According to DFT (r2SCAN), the O self-interstitial in Cd2Rb6Cs4O7 (P-1) has an E_b of one added O atom of 1.13 eV, a relaxation volume of one O interstitial of 20.6 Å3 and a net cell magnetic moment change ΔM for one added O atom of 0.00 Bohr magnetons.